DFT results

r²SCAN predicts that SrRhCd (space group P2$_1$/c) has a calculated density of 6.90 g/cm3, an energy relative to competing phases of 13 meV/atom, an E$_{coh}$ of 3.10 eV/atom and a DOS at the Fermi level of 0.36 per eV per atom.